Calculations on a neutral Co vacancy in Heusler Co2MnGa in Fm-3m (32-atom cell, from the pure elements) with SevenNet-l3i5 (machine-learned potential) yield a formation energy E_f of 0.88 eV.